Computed values

## Ca4PCl5 (C2/m), +1% uniaxial strain parallel to [100]
MACE-MPA-0 (machine-learned potential) results
V/N: 29.0 Å^3/atom

## Zn2CdMg (I4/mmm)
BEEF-vdW results
remark: doubtful
mean carrier speed at the Fermi energy: 11.53 10⁵ m/s

## AuYSi (P6_3mc)
LDA results
remark: doubtful: it relaxed to a cell whose proportions differ from the given one's by over 8%
heat of formation: -0.94 eV atom⁻¹

## Pt2Sc3 (P-3m1)
HSE06 results
mean density of states in a window of roughly ±0.2 eV centred on EF: 0.451 states/eV per atom

## HP-bismuth oxide
PBEsol results
static k value: 49.0
measured: Bi2O3 (P21/c): static permittivity = 18.2 (298 K, at 2 MHz)

## zinc-blende beryllium sulfide, (001) biaxial strain, ε = -3%
MS-PBEl results
strain-induced change in total energy: 15.82 meV per atom
average in-plane normal stress (+ tensile, − compressive): -5.946 GPa

## AlBa2Te4 (P2_1/m)
r2SCAN results
heat of formation: -1.42 eV atom⁻¹

## Al4Ga2P3Sb3 (P-4m2)
PBEsol results
hole effective mass (harmonic mean over directions): 0.186 m_0
Hill-averaged shear modulus GH: 36.83 GPa
E_Hill: 93.30 GPa
elastic tensor component C11: 124.2 GPa
elastic tensor component C12: 26.74 GPa

## Pd4Au (Fmmm)
r2SCAN results
mean density of states in a window of roughly ±0.4 eV centred on EF: 1.382 states/eV per atom
largest normal-mode wavenumber at the simulation cell's Brillouin-zone center: 204.4 1/cm

## MoLi2NaF6 (R-3)
LC-ωPBE results
calculated bandgap: 10.68 eV

## In5AsSb4 (R3m)
AM05 results
remark: doubtful: it includes the strain energy of another functional's geometry
heat of formation: -0.12 eV atom⁻¹

## SrLiCu2 (R-3m)
MACE-MPA-0 (machine-learned potential) results
elastic tensor component C44: 11.95 GPa
polycrystalline Poisson's ratio ν (Hill average): 0.269
longitudinal sound speed in the polycrystalline material: 3.592 km s⁻¹
aggregate shear-wave velocity VS: 2.020 km s⁻¹
Debye temperature (elastic): 238.9 K

## AuAg2Na3F6 (C2/m)
AM05 results
Hill-averaged shear modulus GH: 9.44 GPa
E_Hill: 26.19 GPa
largest normal-mode wavenumber at the simulation cell's Brillouin-zone center: 500.0 1/cm
NaAgF2–NaAuF2 mixing energy (C2/m endmembers as reference): -8.226 meV per atom
polycrystalline Poisson's ratio ν (Hill average): 0.388
longitudinal sound speed in the polycrystalline material: 3.116 km s⁻¹

## Ni2LaAs2 (I4/mmm), (001) biaxial strain, ε = +0.75%
PBEsol results
remark: without LO-TO splitting
highest phonon wavenumber at q = 0 (without LO–TO splitting): 244 1/cm

## CaMgSe2 (P4/mmm)
AM05 results
average electron effective mass: 0.27 m_0

## Ti2HfTe6 (P-31m), (0001) biaxial strain, ε = -2%
r2SCAN+D3(BJ) results
remark: doubtful
strain-induced change in total energy: 7.261 meV per atom

## Al3B2As5 (R3m), constrained to the Ga3B2As5 lattice
PBEsol results
lowest Γ-point phonon frequency excluding acoustic modes (imaginary reported as negative): 47.85 1/cm

## HfTiSi (P4/nmm), +2.4% uniaxial strain along [110]
HISS results
lowest Γ-point phonon frequency excluding acoustic modes (imaginary reported as negative): 106.6 1/cm

## OsBaO3 (Pm-3m), at 12 gigapascals
PBEsol results
mean density of states in a window of roughly ±0.2 eV centred on EF: 0.771 states/eV per atom

## Sc2TiN (Immm)
AM05 results
mean density of states in a window of roughly ±0.2 eV centred on EF: 0.835 states/eV per atom
mean carrier speed at the Fermi energy: 2.281 10⁵ m/s

## CeAg2CsCl6 (R3)
MACE-MPA-0 (machine-learned potential) results
elastic tensor component C44: 2.55 GPa
polycrystalline Poisson's ratio ν (Hill average): 0.421
longitudinal sound speed in the polycrystalline material: 2.490 km s⁻¹
aggregate shear-wave velocity VS: 0.922 km s⁻¹
Debye temperature (elastic): 99.62 K

## GeSi2 (C2/m)
r2SCAN results
unit cell dimension a: 12.91 Å
b lattice parameter: 3.897 Å
cell parameter along the c axis: 5.509 Å
density: 3.411 g/cc
nearest-neighbor distance averaged over all atoms: 2.366 Å
lattice angle β of the conventional cell: 115.2 deg

## Zn5Ga (P-3m1), constrained to the GaAl5 lattice
r2SCAN results
ρλ along the c-axis: 6.495 10⁻¹⁶ Ω m²

## YBaSb (P4/nmm)
LDA results
calculated bandgap: 0.00 eV

## Ru4Al3In9 (P1)
HSE06 results
calculated bandgap: 0.22 eV

## fcc Ca (Fm-3m), +3% uniaxial strain along [111], other dimensions held
HSE06 results
mean density of states in a window of roughly ±0.2 eV centred on EF: 0.960 states/eV per atom
mean carrier speed at the Fermi energy: 5.717 10⁵ m/s

## Pt4MoW (P4/mmm), +2.4% uniaxial strain parallel to [001]
SevenNet-l3i5 (machine-learned potential) results
remark: without LO-TO splitting
highest phonon wavenumber at q = 0 (without LO–TO splitting): 208 1/cm

## TaZr2C3 (Immm)
PBEsol results
electron-phonon coupling constant λ: 0.469
electronic mean free path at T = 300 K: 7.662 nm

## TiAu4Ag (C2/m)
SevenNet-0 (machine-learned potential) results
V/N: 17.7 Å^3/atom

## Ni5Co (P2/m)
PBEsol results
V/N: 10.4 Å^3/atom

## CuNa2SiS2Se2 (Fmm2)
r2SCAN-L results
mean density of states in a window of roughly ±0.2 eV centred on EF: 0.725 states/eV per atom

## B3AlPSb3 (R3m)
r2SCAN results
density: 5.022 g/cc
nearest-neighbor distance averaged over all atoms: 2.270 Å
unit cell dimension a: 3.722 Å
cell parameter along the c axis: 37.69 Å
mean bond length between the B site and its 4 nearest neighbours: 2.262 Å